Simulation summary

Q: What does WC give for the (0001) surface of ScCd3 in P63/mmc (9.6 Å film) (remark: doubtful: it includes the strain energy of another functional's geometry)?
A: The surface energy γ is 1.1 J/m².

Q: What does PBE give for the ZrWC₂(11-20) surface in P-6m2, No. 187 (4.6 Å thick film) (remark: doubtful: it includes the strain energy of another functional's geometry)?
A: The surface energy γ is 2.5 J/m².